formula & space group & theory & effective mass of electrons (15° from the normal to the a–c plane) [m0] & electron effective mass m$_{e}$* at 2° from a [m0] & effective mass of electrons along the ab-plane normal [m0] \\
\hline
Na4Ge2Te5 & P-1 & r²SCAN+rVV10 & 0.47 & 0.85 & 8.0 \\